First-principles data

rMGGAC run on A15 V3Al finished: DOS within ~0.2 eV of EF = 1.754 states/eV per atom